* stannite ZnCu₂SiTe₄, (110) in-plane biaxial strain of -1.5%: DFT-HSE06 computed min. direct gap 1.110 eV; vs expt.: unstrained ZnCu2SiTe4 (tetragonal, I-42m): band gap = 1.47 eV